NaYIn<sub>2</sub>Br<sub>6</sub> (R3, rhombohedral), shear strain of +3.6% between the [0001] and [11-20] directions; PBEsol; energy relative to the unstrained cell 0.848 meV/atom; shear stress 0.223 GPa
ZnWO4 (P2/c), +2% uniaxial strain along [010]; MACE-MPA-0+D3(BJ) (machine-learned potential); energy relative to the unstrained cell 1.821 meV/atom; uniaxial stress, positive in tension 2.497 GPa
zircon-type ZrSiO<sub>4</sub>, +2% biaxial strain in (110), no Poisson relaxation; r²SCAN; energy relative to the unstrained cell 13.42 meV/atom; mean in-plane stress, positive in tension 9.922 GPa
rock-salt SrO, +0.5% axial strain in the [110] direction; LDA; energy relative to the unstrained cell 0.165 meV/atom; uniaxial stress, positive in tension 0.745 GPa
α-PbO2-type TiO<sub>2</sub>, +2.4% axial strain in the [010] direction; r²SCAN; energy relative to the unstrained cell 3.895 meV/atom; uniaxial stress, positive in tension 5.026 GPa
In3AlAs4 (R3m), +2.4% uniaxial strain along [11-20]; SOGGA; energy relative to the unstrained cell 3.526 meV/atom; uniaxial stress, positive in tension 1.764 GPa
kesterite ZnCu₂GeS₄ (I4̄), +3% biaxial strain in the (100) plane; r²SCAN; energy relative to the unstrained cell 10.16 meV/atom; mean in-plane stress, positive in tension 2.869 GPa
alpha′-Ag3In (Pm-3m), +3.6% shear strain between [110] and [001]; PET-MAD-S 1.6 (machine-learned potential); energy relative to the unstrained cell 2.260 meV/atom; shear stress 1.107 GPa
Y<sub>3</sub>Au<sub>2</sub>In (P4/mmm, tetragonal), +2% biaxial strain in (100), no Poisson relaxation; PET-OMat-S (machine-learned potential); energy relative to the unstrained cell 9.078 meV/atom; mean in-plane stress, positive in tension 2.847 GPa
4H-SiC, biaxially strained by -1% in the (10-10) plane; PET-MAD-S 1.6 (machine-learned potential); energy relative to the unstrained cell 3.451 meV/atom; mean in-plane stress, positive in tension -5.317 GPa
Co<sub>2</sub>NiAl (P4/mmm, tetragonal), -3% axial strain along [110] at fixed cross-section; PET-OMat-S (machine-learned potential); energy relative to the unstrained cell 9.817 meV/atom; uniaxial stress, positive in tension -9.999 GPa
high-temperature hexagonal BaAl<sub>2</sub>O<sub>4</sub>, +1.5% axial strain in the [1-100] direction; r²SCAN; energy relative to the unstrained cell 1.164 meV/atom; uniaxial stress, positive in tension 1.658 GPa
gamma-InSe, biaxially strained by -1% in the (0001) plane; r²SCAN+D3(BJ); energy relative to the unstrained cell 1.680 meV/atom; mean in-plane stress, positive in tension -0.896 GPa
ordered MgSe<sub>0.5</sub>Te<sub>0.5</sub> (R-3m, rhombohedral), +1% axial strain along [1-100] at fixed cross-section; optB88-vdW; energy relative to the unstrained cell 0.749 meV/atom; uniaxial stress, positive in tension 0.969 GPa
In<sub>4</sub>GaAs<sub>4</sub>Sb (I-4m2, tetragonal), biaxially strained by +0.75% in the (001) plane; PET-OMAD-S (machine-learned potential); energy relative to the unstrained cell 0.643 meV/atom; mean in-plane stress, positive in tension 0.476 GPa
CaSnO<sub>3</sub> (R-3, rhombohedral), -3% axial strain in the [11-20] direction; LDA; energy relative to the unstrained cell 6.277 meV/atom; uniaxial stress, positive in tension -4.938 GPa